First-principles data

Cu diffusion along the symmetrical [1-10] tilt boundary (Σ = 3, (111) boundary plane) in face-centred cubic Rh by PBEsol (remark: the same calculation in r2SCAN missed its lab check) -> energy of substitutional Cu above the most favourable Cu configuration there 0.00 eV, energy of substitutional Cu paired with an Rh-site vacancy, relative to the lowest-energy Cu state there 1.85 eV